{"compound": "beta-gold monoselenide(0 1 0) slab", "system": "7.5 Å film", "method": "DFT (r2SCAN)", "IP [eV]": 5.06}
{"compound": "VW2Si4Ge2", "space_group": "Cm", "method": "DFT-PBEsol", "average volume per atom [Å^3/atom]": 13.6}
{"compound": "gold", "system": "(111)-oriented slab, about 9 Å thick, with Mo for the outermost Au", "method": "DFT-PBEsol", "magnetic moment [Bohr magnetons per atom]": 0.00}
{"compound": "hafnium dioxide(1 0 0) slab", "space_group": "P4_2/nmc", "system": "8.9 Å film", "method": "DFT-PBEsol", "IP [eV]": 5.12}